methylated a-SiO₂ (SiOCH model) with 2.8 Si-CH₃ and 1.4 OH per nm², reaction MoF6 → MoF5* + F* (opening one of the surface's Si-O bonds), 1.45 nm² surface unit cell; ωB97M-V//r2SCAN+rVV10 (remark: r2SCAN+rVV10 missed its lab check on barriers; one patch of a glass that a learned potential made; the slab may have a lower form); ΔE‡ (from the adsorbed state): 0.89 eV; E_TS − E(separated reactants): 0.40 eV
Si(100)-(2×1), with one Br on each dimer atom, etch step (*Si)2(*SiBr)SiBr + HBr(g) → (*Si)(*SiBr)SiBr2 + *SiH (HBr breaking the Si-Si back bond), 1.18 nm² cell; ωB97M-V//r2SCAN+rVV10 (remark: r2SCAN+rVV10 missed its lab check on barriers; a higher saddle may lie on the way; other bonds change too); ΔE‡ relative to the adsorbed state: 2.21 eV; transition-state energy vs. reactants at infinite separation: 2.01 eV; maximum energy climb along the reaction path, from any state to a later one: 2.21 eV